compound	system	theory	remark	result
freestanding (001)-oriented monoclinic Hf0.5Zr0.5O2 (P21/c) thin film with a thickness of 6 cation layers	Hf and Zr in alternate planes, 2×1 cell, bare, doped with 2 Ga for Hf and 1 O vacancy per 53 Å² cell, dopants in the middle layers	LDA on r²SCAN+rVV10 geometries	not checked against measurements; the doped film is only metastable	dopant solution energy per Ga atom, β-Ga2O3 consumed and monoclinic HfO2 released 0.888 eV per Ga
unsupported ultrathin film of rutile-phase SnO2 (P42/mnm) consisting of 6 cation planes parallel to (110)	dopants in the second cation layer: 2 Ga for Sn and 1 O vacancy in a bare 2×1 cell of 43 Å²	LDA on r²SCAN+rVV10 geometries	not checked against measurements	solution energy (taking up β-Ga2O3 and giving off rutile SnO2) 0.916 eV per Ga; vacuum-level offset of the doped film minus that of the undoped film (dopant-side face relative to the opposite face) 0.01 eV